{"compound": "cubic ZrRh₂Cu", "space_group": "Fm3̄m, No. 225", "method": "r2SCAN", "volume [Å^3/atom]": 15.0}